Crystal; Symmetry; Theory; Result
C2 Ge1 O6; C2, No. 5; r2SCAN; calculated smallest direct gap 5.740 eV
O6 Sn1 Sr2 Zr1; P4/mmm, No. 123; PW91; formation energy from the elements -2.83 eV per atom